Calculated properties

Task: estimate the PBE result for γ-MoC in P-6m2 (at 2.5 GPa).
Answer: lowest optical phonon at the zone centre (negative if imaginary) 530.9 cm⁻¹